Calculations on Ta$_2$AlO$_6$ (P4$_2$/mnm) with r2SCAN yield a D$_{calc}$ of 8.36 g/cm³, an energy above the lowest-energy combination of other phases of 34 meV per atom and an E$_{coh}$ per atom of 7.13 eV atom⁻¹.
Calculations on monoclinic BaIrO3 (C2/m) with r2SCAN yield a D$_{calc}$ of 8.94 g/cm³, an energy above the lowest-energy combination of other phases of 11 meV per atom, an E$_{coh}$ per atom of 5.35 eV atom⁻¹ and a total density of states (TDOS) at E$_F$ of 0.31 per eV per atom. When BaIrO3 (9R, C2/m) is measured, the density is 8.84 g/cm³ (crystallographic density).
Calculations on Bi$_2$Ga$_2$Y$_5$ (Cmce) with r2SCAN yield a D$_{calc}$ of 6.69 g/cm³, an energy above the lowest-energy combination of other phases of -26 meV per atom, an E$_{coh}$ per atom of 4.32 eV atom⁻¹ and a total density of states (TDOS) at E$_F$ of 0.25 per eV per atom.
Calculations on MoMnTeO$_6$ (P2$_1$2$_1$2) with r2SCAN+U+rVV10 yield a D$_{calc}$ of 5.19 g/cm³ and an energy above the lowest-energy combination of other phases of 22 meV per atom.
Calculations on Cu$_{63}$Re (Fm$\bar{3}$m) with r2SCAN yield a D$_{calc}$ of 9.44 g/cm³, an energy above the lowest-energy combination of other phases of 33 meV per atom, an E$_{coh}$ per atom of 3.92 eV atom⁻¹ and a total density of states (TDOS) at E$_F$ of 0.35 per eV per atom.
Calculations on double perovskite WCaBa$_2$O$_6$ (Fm$\bar{3}$m) (without spin polarization) with r2SCAN yield a D$_{calc}$ of 6.65 g/cm³ and an E$_{coh}$ per atom of 6.19 eV atom⁻¹.
With r2SCAN+rVV10, we obtain for AlSbO$_4$ (Cmmm) a D$_{calc}$ of 5.80 g/cm³, an energy above the lowest-energy combination of other phases of 7 meV per atom and an E$_{coh}$ per atom of 5.34 eV atom⁻¹.
With r2SCAN+rVV10, we obtain for GaNbGe (Fdd2) a D$_{calc}$ of 8.07 g/cm³, an energy above the lowest-energy combination of other phases of 29 meV per atom, an E$_{coh}$ per atom of 4.99 eV atom⁻¹ and a total density of states (TDOS) at E$_F$ of 0.30 per eV per atom.